First-principles data

Calculations on a surface O atom (bonded to 3 Hf; 3.2 Å below the adsorbate-free surface's top heavy atom; one of 2 alike) beside intact adsorbed Ta(NMe2)5 on fluorinated (1̄11) face of monoclinic-phase HfO₂ carrying 18.3 fluorine atoms per square nanometer (adsorbed at a surface density of 0.76 × 10¹⁴ per cm²) with r2SCAN+rVV10 (remark: the surface is metastable, as it has a lower form; a bond of the surface opens) yield a minimum O–Hf bond length of 2.03 Å and a d_max(O–Hf) of 2.10 Å.